{"formula": "TiAt2", "sg": "P-3m1", "xc": "r²SCAN+rVV10", "mass per unit volume [g/cm3]": 7.17, "spin-orbit-corrected formation energy per atom [eV atom⁻¹]": -0.498}